| Crystal | Space group | Case | Theory | Remark | Result |
|---|---|---|---|---|---|
| beta-Si3N4 | P6_3/m | Fe interstitial, total magnetic moment 2 μB for q = -2 and 1 μB for q = -3 | DFT-HSE06 | the same atoms are lower as another defect; may be a broken-symmetry spin state; such energies were too low in their lab check | optical ionization energy (vertical) for electron detrapping from charge -3 1.04 eV; photon energy of vertical emission on hole capture at charge -3, if radiative 4.73 eV |
| m-HfO2 | - | complex formed by La incorporated on the Hf sublattice and a H interstitial, total magnetic moment 2 μB for q = +2 and 1 μB for q = +1 | DFT-HSE06 | the same atoms are lower as another defect; the host also self-traps holes; such energies were too low in their lab check | vertical optical transition energy for hole ionization at q = +2 1.55 eV |
| wurtzite GaN | P6_3mc | complex formed by Ge incorporated on the Ga sublattice and a H interstitial, spin-polarized, total moment 0 μB at charge state +2 and 1 μB at charge state +1, not the lowest-energy structure but a metastable one at charge state +2 | DFT-HSE06 | one charge is never the lowest (negative U); the pair isn't bound at some charges; such energies were too low in their lab check | optical ionization energy (vertical) for electron detrapping from charge +1 2.24 eV; photon energy of vertical emission on hole capture at charge +1, if radiative 0.97 eV |
| α-Ge | - | complex formed by substitutional Sn and a H interstitial, spin-polarized, total moment 0 μB at charge state +1 and 1 μB at charge state 0, not the lowest-energy structure but a metastable one at charge state 0 | HISS | one charge is never the lowest (negative U); the pair isn't bound at some charges; such values missed their lab check | optical ionization energy (vertical) for electron detrapping from charge 0 0.20 eV; photon energy of vertical emission on hole capture at charge 0, if radiative 0.86 eV |
| InGaZnO4 | P2/m | Mg on Zn's site next to a vacancy of O, with its cations ordered, on the O site with 3 In + 1 Zn neighbours at a mean 2.12 Å, net spin 1 μB at charge +1 and 0 μB at charge 0, in a metastable form at charge 0 | DD-r2SCAN | one charge is never the lowest (negative U); the pair isn't bound at some charges; such values missed their lab check | optical ionization energy (vertical) for electron detrapping from charge 0 1.90 eV; photon energy of vertical emission on hole capture at charge 0, if radiative 2.18 eV; vertical optical transition energy for hole ionization at q = +1 4.07 eV |
| monoclinic ZrO2 | P21/c | Si on Zr's site, net spin 0 μB at charge 0 and 1 μB at charge -1, in a metastable form at charge 0 | HISS | such values missed their lab check | optical ionization energy (vertical) for electron detrapping from charge -1 3.20 eV |
| beta-Ga2O3 | - | N interstitial, total magnetic moment 1 μB for q = +4 and 0 μB for q = +3 | DFT-HSE06 | the same atoms are lower as another defect; the host also self-traps holes; such energies were too low in their lab check | vertical optical transition energy for hole ionization at q = +4 2.48 eV |
| alpha-quartz SiO2 | P3221 | As on Si's site next to interstitial H, net spin 1 μB at charge -1 and 0 μB at charge -2, in a metastable form at charge -2 | HISS | it has rearranged away from the named sites; one charge is never the lowest (negative U); the pair isn't bound at some charges; such values missed their lab check | optical ionization energy (vertical) for electron detrapping from charge -2 1.88 eV; photon energy of vertical emission on hole capture at charge -2, if radiative 7.10 eV |
| 4H-SiC | P6_3mc | F incorporated on the C sublattice, k-type C site, M = 1 μB (q = 0), M = 0 μB (q = -1), metastable structure at q = -1 | DD-r2SCAN | such values missed their lab check | optical ionization energy (vertical) for electron detrapping from charge -1 0.76 eV; photon energy of vertical emission on hole capture at charge -1, if radiative 2.74 eV |
| α-Al2O3 | R-3c | Sb incorporated on the Al sublattice, total magnetic moment 0 μB for q = 0 and 1 μB for q = -1 | DFT-r2SCAN | such energies were too low in their lab check | optical ionization energy (vertical) for electron detrapping from charge -1 2.81 eV; photon energy of vertical emission on hole capture at charge -1, if radiative 4.34 eV |
| bixbyite In2O3 | Ia-3 | Mo incorporated on the In sublattice, at the In site with 6 O neighbors (average distance 2.19 Å), spin moment 0 μB in the +3 charge state and 1 μB in the +2 charge state | DFT-r2SCAN | such energies were too low in their lab check | optical ionization energy (vertical) for electron detrapping from charge +2 1.36 eV |
| diamond cubic Si | - | complex formed by substitutional Sb and a monovacancy, spin-polarized, total moment 1 μB at charge state 0 and 0 μB at charge state -1, not the lowest-energy structure but a metastable one at charge state 0 | DFT-r2SCAN | the spin is unsure; may be a broken-symmetry spin state; it has rearranged away from the named sites; a lower electronic state was found; such energies were too low in their lab check | optical ionization energy (vertical) for electron detrapping from charge -1 0.39 eV; photon energy of vertical emission on hole capture at charge -1, if radiative 0.38 eV |